First-principles data

With DFT (r2SCAN), we obtain for InNiTi [P-62m, hexagonal] a Ni–In nearest-neighbor distance of 2.56 Å and a Ti–Ni nearest-neighbor distance of 2.73 Å.
With DFT (r2SCAN), we obtain for V4Mo3Cr2 [C2/m] a plasma frequency ωp of 5.72 eV, a root-mean-square Fermi velocity of 5.08 ×10⁵ m/s, a bulk resistivity × electron mean free path of 8.20 ×10⁻¹⁶ Ω m², a smallest intraband plasma frequency of 5.39 eV, a largest intraband plasma frequency of 6.06 eV and an electrical resistivity times electron mean free path (ρ·λ) for transport along the best axis of 7.36 ×10⁻¹⁶ Ω m².
Calculations on InBO2 [P41, tetragonal] with DFT (r2SCAN) yield a bulk modulus B0 of 23 GPa.
Calculations on CuPt2Mo [P4/mmm, tetragonal] with DFT (r2SCAN) yield a bulk modulus B0 of 245 GPa.
Calculations on CdTlI3 [Pnma, orthorhombic] with r2SCAN+rVV10 yield a conduction-band effective mass along c of 0.32 mₑ, an electron effective mass along a of 0.65 mₑ and an electron effective mass along b of 1.5 mₑ.
With DFT (r2SCAN), we obtain for ZnAg3 [Pmmn, orthorhombic] a ρλ along the worst axis of 11.6 ×10⁻¹⁶ Ω m².
Calculations on HfZrNi2Pd2In2 [P-4m2] with DFT (r2SCAN) yield a CIE L* of 71, a CIE a* of 5, a CIELAB b* of 1 and a colour coordinate C* (CIELAB) of 5.
With r2SCAN+rVV10, we obtain for DyNd2Tl3S6 [C2/m, monoclinic] an E(VB) − E(VB−1) of 1.06 eV.
Calculations on IrLaF6 [P-31c, trigonal] with DFT (r2SCAN) yield an effective mass of electrons of 8.90 mₑ.
With DFT (r2SCAN), we obtain for In3Ag2NiY3 [P-62m, hexagonal] a mean atoms-in-molecules (AIM) basin volume for Y of 16.5 Å3, a mean atoms-in-molecules (AIM) basin volume for Ni of 18.1 Å3, a mean atoms-in-molecules (AIM) basin volume for Ag of 27.5 Å3 and a mean atoms-in-molecules (AIM) basin volume for In of 25.2 Å3.
With DFT (r2SCAN), we obtain for ZrCoTlS3 [P21/m, monoclinic] an electron effective mass along b of 0.45 mₑ, a conduction-band effective mass along the bc-plane normal of 1.7 mₑ and a conduction-band effective mass along c of 2.6 mₑ.
With DFT (r2SCAN), we obtain for Sc6AsP3S2 [C2/m, monoclinic] a C46 of -7.7 GPa.
Calculations on Rh2GeBi [Pmc21, orthorhombic] with DFT (r2SCAN) yield an abs(CQ) for Bi of 235 MHz and a highest Bi NQR frequency of 37.3 MHz.
Experiment gives HIO3 (P212121) a density of 4.64 g/cm³ (α). With r2SCAN+rVV10, we obtain for α-HIO3 a rigidity modulus of 21.2 GPa, a Young's modulus E of 51.3 GPa, a lateral contraction ratio ν of 0.21, a mass per unit volume of 4.89 g/cm3, a B of 28.4 GPa and a universal anisotropic index of 0.36.
With DFT (r2SCAN), we obtain for Pd4Sb [Cmmm] a calculated energy band gap of 0.00 eV.
With DFT (r2SCAN), we obtain for SrMgCr2O8 [P-3m1] a 3d orbital population per Cr atom (occupied states) of 3.9, a VBM-referenced center of mass of the occupied Cr 3d partial DOS of -3.86 eV, a 2p orbital population per O atom (occupied states) of 4.8 and a VBM-referenced center of mass of the occupied O 2p partial DOS of -2.27 eV.
Calculations on Ga2PtRu [P4/mmm, tetragonal] with DFT (r2SCAN) yield a C11 of 311 GPa, a C12 of 160 GPa, a C13 of 175 GPa, a C33 of 280 GPa, a C44 of 69.9 GPa and a C66 of 112 GPa.
With DFT (r2SCAN), we obtain for WGaInO6 [P-31c, trigonal] a W–O nearest-neighbor distance of 1.92 Å, a Ga–O nearest-neighbor distance of 1.97 Å and an In–O nearest-neighbor distance of 2.19 Å.
With DFT (r2SCAN), we obtain for Sn3Zn2Ba3 [Cmcm, orthorhombic] a Zn-site Vzz of -1.80 ×10²¹ V/m², a quadrupole asymmetry parameter for zinc of 0.35, an abs(CQ) for Zn of 5.32 MHz and a highest Zn NQR frequency of 1.56 MHz.
Calculations on CaV2P4O14 [P-1, triclinic] with r2SCAN+U yield a bulk/shear modulus ratio of 1.67, a longitudinal sound velocity of 6.74 km/s, a vt of 3.89 km/s, an average acoustic velocity of 4.32 km/s, a Debye temperature θD of 561 K and a κph,min of 1.5 W m-1 K-1.
Calculations on Al2Mg5Ca6Si11O36 [P1, triclinic] with r2SCAN shifted to the HSE06 gap yield a n (λ = 589 nm, E at 41° to c) of 1.66, a refractive index at 589 nm in a direction 47° from the a axis of 1.68 and a n (λ = 589 nm, E at 49° to c) of 1.69.
Calculations on SnPtCuS4 [Imma, orthorhombic] with hybrid DFT (HSE06) yield a calculated energy band gap of 0.00 eV.
With DFT (r2SCAN), we obtain for IrNiSc [Imma, orthorhombic] a Sc 3d contribution to N(EF) in states per eV per Sc atom of 0.58, a Ni 3d contribution to N(EF) in states per eV per Ni atom of 0.91 and an Ir 5d contribution to N(EF) in states per eV per Ir atom of 0.73.
Calculations on AuLa3N [Cmcm, orthorhombic] with r2SCAN+rVV10 yield a N-site Vzz of 0.57 ×10²¹ V/m², a quadrupole asymmetry parameter for nitrogen of 0.31, an abs(CQ) for N of 0.282 MHz and a highest N NQR frequency of 0.234 MHz.